Calculations on Si replacing Hf in the TiN(001) / a-HfO2 / TiN(001) stack with 5.2 O atoms per nm² in excess (3.1 Å from the electrode's outer plane at interface 1, in the amorphous HfO2, at a site bonded to 1 N + 7 O, 8.6×10¹³ per cm²) with LAK (remark: one site in one model; the defect moves or rebonds away from this site; only its sign was checked against measurements) yield a ΔΦe, positive for increasing effective work function of -0.16 eV.